Simulation summary

r2SCAN meta-GGA gives Ni substituting for Si at the metastable form of the coincidence interface of Si-terminated NiSi2(111) with N-terminated TiN(111) (lowest-energy position, area per antisite 0.88 nm², commensurate at 7:12 surface cells, twist angle of 10.9°, in-plane strains of -2.8% and -2.8% in TiN) (remark: an idealized interface, with no sites tried inside the TiN; the clean interface may be only metastable) a nearest-neighbor Ni-Si distance from the antisite atom of 2.28 Å, a shortest Ni-Ni bond length at the antisite atom of 2.34 Å, a nearest-neighbor Ni-N distance from the antisite atom of 3.09 Å, a Ni-antisite Bader charge of -0.32 e and a site volume of the Ni antisite atom by Voronoi analysis of 12.7 Å3.